Calculated properties

With DD-PBE0 on HSE06 geometries, we obtain for a Zr-for-La substitution complexed with a vacancy on the O sublattice in hexagonal lanthana in P3̄m1, No. 164 (charge 0, spin 1/2, on the O site with 4 La at a mean 2.39 Å, about Cs symmetry, nucleus: La with 6 O at 2.34 to 2.78 Å, 3.76 Å from the atom with the most spin) (remark: hardly checked against measurements for such a metal; this charge is never the stable one; the orbital term is left out, and may be large; the isotropic part lacks core polarization) an isotropic part of the ¹³⁹La hyperfine tensor of 91.0 MHz and an anisotropic ¹³⁹La hyperfine coupling constant b (A∥ = a + 2b) of 12.3 MHz.